compound	symmetry	system	method	result
KSrNb2O6F	Immm	holes	HSE06 + spin-orbit coupling	Seebeck coefficient α for a doping density of 1e+18/cm³ at room temperature 590 uV/K; Seebeck coefficient α for a doping density of 1e+19/cm³ at room temperature 392 uV/K; Seebeck coefficient α for a doping density of 1e+20/cm³ at room temperature 201 uV/K; Seebeck coefficient α for a doping density of 1e+21/cm³ at room temperature 52 uV/K
CaY2Te4	P2/m, No. 10	for T = 600 K	r²SCAN+rVV10	cubic-to-harmonic force ratio in percent at classical thermal displacements 27; 4ph percentage of the scattering rate of heat-carrying modes 13; tunnelling contribution as a percentage of thermal conductivity 8